Calculations on the (110) surface plane of Ag9Cu (Pmmm, orthorhombic) (t_film = 6.9 Å) with HSE06 (remark: doubtful) yield a WF of 4.4 eV.
With LDA, we obtain for the (110) surface of Nb5Ir4Pd (P4/mmm) (8.0 Å film) a WF of 4.1 eV.
With HSE06, we obtain for the (010) surface of Sc3SbSe2 (C2/c) (17.6 Å film) a WF of 3.6 eV.
With r2SCAN+rVV10, we obtain for the (101) surface of HfAgGe2 (P4/nmm) (10.7 Å film) a WF of 5.0 eV.
Calculations on the (001) surface of Ti3Ga2N (P4132) (10.2 Å film) with r2SCAN+rVV10 yield a WF of 3.9 eV.
Calculations on a (101)-oriented film of Pd4Ag3 (t_film ≈ 8 Å, surface ∥ parent {771}_cubic) with HSE06 yield a WF of 4.5 eV.
Calculations on the (100) surface plane of LaNiCuSi2 (I-4m2, tetragonal) (t_film = 6.1 Å) with HSE06 yield a WF of 3.8 eV.
Calculations on a nanosheet of PbBi2Po4 (R-3m, rhombohedral) (2-layer-thick film) with r2SCAN+rVV10+SOC yield a WF of 4.4 eV.
With HISS+SOC, we obtain for the (101) surface plane of Nb2Co (I4/mcm, tetragonal) (t_film = 7.7 Å) a WF of 4.0 eV.
Calculations on the (11-20) surface of Ru (R-3m) (6.7 Å film) with r2SCAN+SOC yield a WF of 4.5 eV. Experiment gives Ru (hcp, P63/mmc) a work function of 4.8 eV (polycrystal).
Calculations on a (0001) film of Rh (about 13 Å thick, with Ru for the outermost Rh) with r2SCAN yield a WF of 5.2 eV.
With LDA, we obtain for a (110)-oriented film of Ru2Co2NiSi10 (≈9-Å-thick layer, indices in the ordered crystal's lattice basis) a WF of 5.1 eV.